First-principles data

CsIO$_{6}$Ti (P312), -3% biaxial strain in the (0001) plane, other dimensions held
functional: DFT (r2SCAN)
remark: without LO-TO splitting
highest-frequency Γ mode without LO–TO splitting: 725 cm-1